Computed values

In-Ga-O in the amorphous phase (In:Ga at. ratio 1:2), Ga atom (bonded to 4 O; 3.54 Å from the defect) at interstitial H (charge -1; as H on metal; nearest metals In at 1.8 Å, In at 2.0 Å, Ga at 2.7 Å, Ga at 2.9 Å and Ga at 3.0 Å) / r²SCAN (remark: not checked against measurements; a learned potential made the glass; usually not the lowest form at this charge; without the cell's charged background, about 0.2 eV higher per unit of positive charge; with the core hole its sign may differ) / initial-state Ga 1s binding-energy shift (relative to its element's mean in the defect-free film): -0.28 eV / initial-state Ga 1s binding-energy shift (relative to the same atom without the defect): -0.20 eV
a free-standing (001) film of 8 cation layers cut from polar orthorhombic (Pca21) Hf0.5Zr0.5O2, polar axis c, Hf and Zr in alternate planes, with 1 × (F⁻ added on the positive face and O replaced by F on the negative face) per 26 Å² cell / r2SCAN on r2SCAN+rVV10 geometries (remark: not checked against measurements; rough, as the bare film leaves this phase) / energy change from the bare film (per pair of charges put on the faces, taking up HF and giving off H2O, negative if favorable): -1.327 eV
[VF5(H2O)]⁻ anion in water, octahedral, doublet / B3LYP-D4/C-PCM with no outer waters / highest harmonic wavenumber: 3817 cm-1
Hf diffusion along the Σ5 (210)[001] symmetric tilt grain boundary in fcc Ir / RPBE (remark: the same calculation in r2SCAN missed its lab check) / activation energy including any defect formation (along [001]): 2.81 eV / activation energy including any defect formation (along [1-20]): 3.40 eV
ordered In0.75Al0.25As [#215], Mn_In, an ordered alloy / r2SCAN+rVV10 / distance from the Mn atom to its nearest neighbour, As (charge 0): 2.48 Å / displacement of the Mn atom from the lattice site (charge 0): 0.01 Å / distance from the Mn atom to its nearest neighbour, As (charge -1): 2.51 Å / displacement of the Mn atom from the lattice site (charge -1): 0.01 Å
zinc-blende InP, H_i–Se_P center, charge 0, atom: In with 1 H at 1.90 Å, 3 P at 2.54 Å and 1 Se at 3.13 Å, 1.9 Å from the defect / HSE06 ΔSCF on r2SCAN geometries (remark: such values missed their lab check, which had only other elements; one k-point can split like atoms by about 0.3 eV) / core-level In 3d binding-energy shift (relative to the perfect crystal): -0.31 eV
a-In–Ga–Zn–O with cation ratio In:Ga:Zn = 3:1:1, Ga atom (bonded to 4 O; 3.31 Å from the defect) at an O vacancy holding one H (charge -1; as H on metal; the missing O was bonded to 2 In and 2 Zn; nearest metals Zn at 1.7 Å, Zn at 1.9 Å, In at 2.4 Å, Zn at 2.5 Å and Ga at 3.2 Å) / r²SCAN (remark: such values missed their lab check; a learned potential made the glass; it may ionize in a larger cell; metals trap two of the electrons, and in HSE06 such forms are almost never as stable as charge +1; includes a lasting rearrangement of the glass) / quadrupole coupling C_Q of ⁷¹Ga: 16.4 MHz / field-gradient asymmetry η: 0.68
aqueous oxidation of the Si-Sb bond of Si(OH)3-SbH2 (a cluster model of antimony-doped silicon) by HO2⁻, 3 further explicit waters, etchant at 1 mol/L, multistep oxidation / r2SCAN-D4/SMD//B3LYP-D4 (remark: this method missed its lab check) / Gibbs energy barrier at 25 °C (largest rise from the reactants or any minimum reached first): 39.0 kJ/mol / log10 of the Eyring rate per bond in s⁻¹ (25 °C, 1 mol/L of etchant): 6.0
amorphous form of In2O3, O atom (of a hydroxyl; neighbours In at 2.32 Å (which has 6 O), In at 2.32 Å (5 O), In at 2.38 Å (5 O); H at 0.977 Å; 0.98 Å from the defect) at an O vacancy holding two H (charge +2; as one H on metal and a hydroxyl; the missing O was bonded to 4 In; nearest metals In at 2.1 Å, In at 2.1 Å, In at 2.4 Å, In at 2.6 Å and In at 3.5 Å) / HSE06 on r2SCAN geometries (remark: such values missed their lab check; a learned potential made the glass) / quadrupole coupling C_Q of ¹⁷O: -5.31 MHz / field-gradient asymmetry η: 0.60
α-cristobalite SiO2(101) surface with 4.9 single silanol groups per nm², band of the O-H stretch of weakly hydrogen-bonded OH bonded to Si (the higher in wavenumber of 2 such; 2 modes per cell) at the reacting site before the step O-H* + SiMe3(OEt) → O-SiMe2(OEt)* + CH4, 1.6 nm² cell / rev-vdW-DF2 (remark: such values missed their lab check in r2SCAN+rVV10) / harmonic wavenumber (intensity-weighted mean): 3623 cm-1
wurtzite ZnO [#186], N_O–Ag_Zn center, charge +2, spin 1, about Cs symmetry, nucleus: O with 1 N at 1.26 Å and 2 Zn at 2.11 Å, 1.26 Å from the atom with the most spin / HSE06 / net p spin on the atom (in its PAW sphere): 0.393 electrons
diamond cubic Si, Te_Si–Al_Si center, net spin 0 μB at charge +1 and 1 μB at charge 0 / DD-r2SCAN (remark: depends on the cell's size) / mass-weighted displacement ΔQ between the charge states (+1/0): 0.96 amu^½ Å / largest displacement of an atom between the charge states (+1/0): 0.06 Å
hexagonal La2O3 [#164], Ge_La–Al_La center, charge 0, spin 1/2, about C1 symmetry, nucleus: La with 7 O at 2.34 to 2.76 Å, 3.8 Å from the atom with the most spin, mean of 2 alike / HSE06 (remark: this charge is never the stable one; the isotropic part lacks core polarization) / principal ¹³⁹La hyperfine value (smallest in size): 25.6 MHz / principal ¹³⁹La hyperfine value (middle in size): 25.7 MHz / principal ¹³⁹La hyperfine value (largest in size): 31.9 MHz
wurtzite BeO [P63mc], Rh on Be's site / DD-RSH-CAM / distance from the Rh atom to its nearest neighbour, O (charge +3): 1.78 Å / displacement of the Rh atom from the lattice site (charge +3): 0.27 Å / distance from the Rh atom to its nearest neighbour, O (charge +2): 1.85 Å / displacement of the Rh atom from the lattice site (charge +2): 0.28 Å / distance from the Rh atom to its nearest neighbour, O (charge +1): 1.94 Å / displacement of the Rh atom from the lattice site (charge +1): 0.21 Å
wurtzite GaN [P63mc], Al on Ga's site next to Be on Ga's site, charge 0, spin 1/2, about Cs symmetry, nucleus: Al with 4 N at 1.88 to 1.90 Å, part of the defect, 1.89 Å from the atom with the most spin / DD-PBE0 on HSE06 geometries / quadrupole coupling eQVzz/h of ²⁷Al: 4.43 MHz / net spin on the atom (in its Voronoi cell): -0.001 electrons
AlF3, Al primary knock-on atom (PKA), α-AlF3 structure, bonded to 6 F, 176-atom cell at 0 K, kicked about 3° off [10-10], 40° from pointing at a bonded neighbour, on a line that passes 1.1 Å from the F atom 1.4 Å ahead, one trajectory after a recoil of 81 eV / HSE06 on r2SCAN geometries (remark: not checked against measurements) / energy stored in the relaxed damage: 7.71 eV
wurtzite AlN, Ti_Al–Ge_Al center, in its lowest form at each charge / HSE06 (remark: its two charges lie on unlike sites or axes; not checked against measurements) / transition level above valence band (+1/-1): 4.40 eV / pressure coefficient of the transition level's height above the valence band (+1/-1): 19 meV/GPa / pressure coefficient of the transition level's depth below the conduction band (+1/-1): 24 meV/GPa
threefold-coordinated Si atom bonded to two Si and one O, close to the HfSiO4/Si(001) interface, 0.7 Å into the Si from interface 1, the upper (001) face of Si against HfSiO4, total charge +1, reaction: Si-H + H on an anion → bare Si + H2 / r²SCAN (remark: one path at one site in one model; the same calculation in HSE06 missed its lab check) / reverse barrier: 0.13 eV
ordered AlSb0.125As0.875 [#216], Sn_As, an ordered alloy, on the 24g site with 4 Al neighbours at a mean 2.47 Å / r²SCAN (remark: this charge state isn't settled) / Bader charge of the Sn atom (defect charge +1): -1.45 e
fcc Cu Σ19(331)[1-10] STGB containing a solute Ni atom, substituting for Cu 3.3 Å from the boundary plane, one solute atom per 1.11 nm² / r²SCAN (remark: this method missed its lab check) / segregation energy from a substitutional site in bulk Cu (negative if bound): 0.03 eV
Ga-Zn-O in the amorphous phase (Ga:Zn at. ratio 1:5), Zn atom (bonded to 5 O; to 4 O without the defect; 2.35 Å from the defect) at interstitial H (charge -1; as a hydroxyl; nearest metals Zn at 2.3 Å, Zn at 2.3 Å, Zn at 2.4 Å, Zn at 2.4 Å and Zn at 2.5 Å) / r²SCAN (remark: not checked against measurements; a learned potential made the glass; it may ionize in a larger cell; metals trap two of the electrons, and in HSE06 such forms are almost never as stable as charge +1; includes a lasting rearrangement of the glass; without the cell's charged background, about 0.2 eV higher per unit of positive charge; with the core hole its sign may differ) / initial-state Zn 1s binding-energy shift (relative to its element's mean in the defect-free film): -0.34 eV / initial-state Zn 1s binding-energy shift (relative to the same atom without the defect): -0.60 eV
hydroxylated anatase TiO2(001), with 4.7 terminal OH per nm², C atom (in C3H8O2Ti; bonded to 3 H and C; one of 2 alike) of the adsorbed product of the step (O)2Ti(OiPr)2* + H2O → (O)2Ti(OH)(OiPr)* + iPrOH (earlier: Ti(OiPr)4 binds at O-H and loses OiPr as iPrOH, then the grafted group loses OiPr as iPrOH to another O-H), coverage 0.78 per nm² / r2SCAN+rVV10 (remark: the real surface's full reconstruction is left out; the product may have lower forms) / bond length C-H: 1.09 Å / bond length C-C: 1.52 Å / height above the adsorbate-free surface's top heavy atom: 2.6 Å
C [Fd-3m], Be on C's site next to a vacancy of C, charge -2, spin 1, about C3v symmetry, nucleus: C with 3 C at 1.51 to 1.52 Å, with the most spin, mean of 3 alike / DD-PBE0 on HSE06 geometries / isotropic ¹³C hyperfine coupling a: 124 MHz / axial ¹³C hyperfine coupling b (A∥ = a + 2b): 25.5 MHz / net spin on the atom (in its Voronoi cell): 0.474 electrons
Co [#225], H_i-O_i defect pair, 108-site supercell, 4.31 Å apart, sharing no host neighbours, H beside 6 Co, O beside 6 Co / RPBE on rescaled r2SCAN geometries (remark: not checked against measurements) / binding energy (positive if they attract): -0.007 eV
rutile SnO2 [P42/mnm], Au on Sn's site, net spin 1 μB at charge 0 and 2 μB at charge -1 / HSE06 (remark: the spin is unsure; from an extrapolated curve; such barriers missed their lab check, and real ones can be far lower) / classical capture barrier from the configuration-coordinate curves (hole capture at charge -1): 0.76 eV
the reaction SiH4* → SiH3* + H* on Mo(110) precovered with 2.3 acac per nm², 1.75 nm² cell, acac: acetylacetonate / harmonic transition-state theory on RPBE//rev-vdW-DF2 (remark: the layer has a lower arrangement that the search missed; no saddle, as the path falls straight to the products) / log10 of the backward rate constant in s⁻¹ (300 °C, per site at unit coverages): 10.9 / log10 of the reaction probability per collision from the gas (300 °C, if the layer doesn't block it): 0.0
In-Ga-O in the amorphous phase (In:Ga at. ratio 2:1), O atom (neighbours In at 2.09 Å (which has 6 O), In at 2.19 Å (6 O), In at 2.20 Å (6 O), In at 2.30 Å (5 O); 2.88 Å from the defect) at an O vacancy (charge +2; the missing O was bonded to 4 In; nearest metals In at 1.8 Å, In at 2.3 Å, In at 2.5 Å, In at 2.8 Å and Ga at 3.5 Å), 1 eV broadening, energy scale calibrated to ZnO's measured peak / LAK with a full core hole on r2SCAN geometries (remark: not checked against measurements; a learned potential made the glass; includes a lasting rearrangement of the glass) / peak cross-section of the O K-edge absorption (1st of 3 peaks): 1.04 Mb / peak cross-section of the O K-edge absorption (2nd of 3 peaks): 0.90 Mb / peak cross-section of the O K-edge absorption (3rd of 3 peaks): 0.41 Mb
aqueous [NbO(HSO4)(SO4)(H2O)3], pentagonal bipyramidal, singlet, ligand bound by 3 sulfuryl O, protonated at sulfuryl O; ligand, in any protonation state: sulfate / B3LYP-D4/C-PCM with no outer waters / O-H bond length of the most positive H: 0.974 Å / zero-point energy: 331.3 kJ/mol / coordination number of Nb: 7
Si2Cl6 on the Si-terminated (111) facet of TiSi2 (C54 structure) after preadsorption of 3.7 N(CH3)2 per nm², 1.36 nm² cell / rev-vdW-DF2 / Cl-Si bond length within the adsorbate: 2.05 Å / Si-Si bond length within the adsorbate: 2.34 Å
sapphire (Al2O3), Zn_Al–C_Al center, charge +2, spin 1, about C1 symmetry, nucleus: O with 4 Al at 1.88 to 2.05 Å, 4.48 Å from the atom with the most spin / r2SCAN on HSE06 geometries (remark: the sign means little, as η is near 1) / quadrupole coupling eQVzz/h of ¹⁷O: -1.51 MHz
amorphous TiSi2O6, one H2O molecule / transition-state theory on r2SCAN on r2SCAN+rVV10 geometries (remark: not checked against measurements; a learned potential made the glass; uncertain by an order of magnitude or more; a real film may be far more permeable; in some cells one of the path's saddles is unconfirmed, so the barrier may be too low, or a lower path may be missing) / log10 of the permeability in mol/(m s Pa) (dilute gas, 200 °C, median over 5 cells): -19.6 / log10 of the permeability in mol/(m s Pa) (dilute gas, 400 °C, median over 5 cells): -18.5 / log10 of the permeability in mol/(m s Pa) (dilute gas, 900 °C, median over 5 cells): -17.1
a-Ta2O5 (4.7 OH/nm²), surface O atom (bonded to Ta, and to Ta of the adsorbate; 0.4 Å below the adsorbate-free surface's top heavy atom) beside the adsorbed product of the step O-Ta(NtBu)(NEt2)2* + H2O → O-Ta(NtBu)(NEt2)(OH)* + HNEt2 (earlier: Ta(NtBu)(NEt2)3 binds at O-H and loses NEt2 as HNEt2), coverage 0.79 per nm² / PBEsol ΔSCF on r2SCAN+rVV10 geometries (remark: its lab check passed, but had no case like this; one small patch, and a learned potential made the glass; the surface is metastable, as it has a lower form; the product may have lower forms) / core-level O 1s binding energy (from the vacuum level of the adsorbate-free surface, calibrated to one measured line): 536.04 eV / core-level O 1s binding-energy shift (relative to the substrate's own line): 0.70 eV